Q: What does DFT (PBEsol) give for Cu2GeSTe2 (space group Cm, monoclinic)?
A: The volume is 23.3 Å^3/atom.